Computed values

At the r2SCAN+rVV10 with HSE06 band edges level, monolayer SnSe2 on In(001) (remark: this method failed a lab check: a barrier's change between two contacts, against spectra) shows an n-SBH of 0.078 eV and a p-SBH of 1.357 eV.
At the r2SCAN+rVV10 with HSE06 band edges level, a La2O3 (0001) [P-3m1]/SrIn2O4 (001) [Pnma] heterostructure shows a VBO (film relative to the substrate) of 0.85 eV and a CBO (film relative to the substrate) of 2.64 eV.
At the r2SCAN+rVV10 level, Pt2Si (101) [I4/mmm] deposited on CuBS2 (110) [I-42d] (remark: this method failed a lab check: work of separation) shows a work of separation of 0.90 J/m^2.
According to r2SCAN+rVV10, ZnSb (001) [Pbca] deposited on Cu3PSe4 (010) [Pmn21] has a work of separation of 0.63 J/m^2, a shortest interatomic distance across the interface of 2.55 Å and an interface dipole barrier of 0.11 eV.
According to r2SCAN+rVV10 with HSE06 band edges, Ti2O3 (01-12) [R-3c]/Ag2O3 (010) [Fdd2] (remark: this method failed a lab check: a barrier's change between two metals on one substrate) has an n-SBH of 0.23 eV and a p-SBH of 1.47 eV.
According to r2SCAN, Mo on AlAs(110) has an interfacial energy σ of 1.40 J/m^2.
At the r2SCAN+rVV10 level, FePd (101) [P4/mmm] deposited on TaBO4 (110) [I41/amd] shows a shortest interatomic distance across the interface of 2.00 Å and an interface dipole barrier of -0.45 eV.
According to r2SCAN+rVV10 with HSE06 band edges, TaTe2 (20-1) [C2/m]/InSe (0001) [P-6m2] (remark: this method failed a lab check: a barrier's change between two metals on one substrate) has an n-SBH of 0.39 eV and a p-SBH of 0.71 eV.
According to r2SCAN with hybrid band edges, a-Si0.8La0.2O1.9/4H-SiC (remark: a learned potential made the glass) has a hole injection barrier of 2.586 eV.
According to r2SCAN, a-Er0.9Si0.1O1.13N0.28/GaN (remark: a learned potential made the glass) has a gate dielectric density of 8.412 g/cm^3 and a high-frequency dielectric constant of the insulator of 4.172.
According to r2SCAN+rVV10, TaON (100) [P21/c] deposited on Bi2Se3 (0001) [R-3m] has a work of separation of 0.30 J/m^2, a shortest interatomic distance across the interface of 2.85 Å and an interface dipole barrier of 0.30 eV.
According to HSE06, F-43m CuBr(110) on P-4m2 InGaP2(112) [zincblende (110)], fit 2 (remark: not checked against measurements) has a VBO (film relative to the substrate) of -0.05 eV and a CBO (film relative to the substrate) of 0.33 eV.
At the r2SCAN+rVV10 with HSE06 band edges level, NiSi2 (110) [Fm-3m]/BiTaO4 (010) [Pnna] (remark: this method failed a lab check: a barrier's change between two metals on one substrate) shows an n-SBH of 2.82 eV and a p-SBH of 1.39 eV.
According to r2SCAN+rVV10, a bilayer with PtSe2 on top of Mo0.25W0.75S2 has a binding energy per unit area of 15.91 meV/Å^2, a d_int of 3.417 Å and an interfacial dipole step ΔV of -0.021 eV.
According to r2SCAN with HSE06 band edges, SiGe (001) with a Ta2Si overlayer has an n-SBH of 0.58 eV and a p-SBH of 0.46 eV.
At the HSE06 + SOC level, In0.25Ga0.75As/GaAs on GaAs(110) shows a CBO (second layer relative to the first layer) of 0.186 eV, a VBO (first layer relative to the second layer) of 0.143 eV, a calculated bandgap of the first layer of 0.976 eV and a calculated bandgap of the second layer of 1.304 eV.